First-principles data

## bare Cu(100), ordered monolayer of the alkyne C6H10 (R-C≡CH → RCC* + ½ H2, R = butyl), 4.51 molecules per nm², 2 per cell
optB88-vdW on rev-vdW-DF2 geometries results
remark: not checked against measurements
reaction energy per molecule (from the uncoated surface and the gas, negative if favourable): -1.34 eV